Computed values

LaScAl₂O₆ [P2₁/c], same cell size and shape as LuScAl₂O₆; PBEsol0; theoretical bandgap energy 5.92 eV
AsSbSe₃ [Pnma]; r2SCAN0; theoretical bandgap energy 1.71 eV
Ba3MgP2O [P4/mmm]; DFT (r2SCAN); theoretical bandgap energy 0.88 eV
Pb₆S₅Se [P3̄m1]; HSEsol; theoretical bandgap energy 0.66 eV